Computed values

crystal & space group & functional & average electron effective mass [m_0] \\
\hline
C6H4Cl2O2S & P2_1/c, no. 14 & r²SCAN+rVV10 & 1.90 \\
MnSr6O8 & Fm-3m, no. 225 & r²SCAN+U & 1.50 \\
TaMg2Ac3O9 & P-3m1, no. 164 & DFT-r2SCAN & 0.79 \\
TiGa2O5 & Cmcm, no. 63 & DFT-r2SCAN & 1.70 \\
BaLiCsF4 & Cmcm, no. 63 & DFT-r2SCAN & 0.64 \\
NbW3P6O24 & P1, no. 1 & r²SCAN+U & 3.60 \\
MoMgKF6 & Imma, no. 74 & r²SCAN+U & 0.95 \\
Bi3NbO7 & C2221 & DFT-r2SCAN & 0.81 \\
FeCu2I4 & I-42m, no. 121 & r²SCAN+U+rVV10 & 12.00 \\
PaKRb2S4 & P2/m, no. 10 & r²SCAN+rVV10 & 8.20 \\
GaTe & C2/m, no. 12 & r²SCAN+rVV10 & 0.29 \\
RbCa2GaO4 & Cmcm & DFT-r2SCAN & 0.44 \\
V2MnO5 & Cmcm, no. 63 & r²SCAN+U & 4.10 \\
InZn2AgS4 & I-42m, no. 121 & DFT-r2SCAN & 0.18 \\
CrMgLiF6 & P-31c, no. 163 & r²SCAN+U & 18.00 \\
C5H12N2O & C2/c, no. 15 & r²SCAN+rVV10 & 1.10 \\
ZnCdTeSe & I2_12_12_1, no. 24 & r²SCAN+rVV10 & 0.11 \\
Ba6N3I2Cl & P-3m1, no. 164 & r²SCAN+rVV10 & 0.66 \\
BiN2F3 & P2_1/m, no. 11 & r²SCAN+rVV10 & 1.80 \\
RbKTl2Te2 & P-3m1 & r²SCAN+rVV10 & 0.48 \\
IrHfCaO6 & P-31c, no. 163 & DFT-r2SCAN & 3.90 \\
BeV2O6 & C2/c & DFT-r2SCAN & 2.90 \\
Ti2IBrCl2 & Pmn21 & r²SCAN+U+rVV10 & 7.30 \\
RbLaSeS & R3m & r²SCAN+rVV10 & 0.67 \\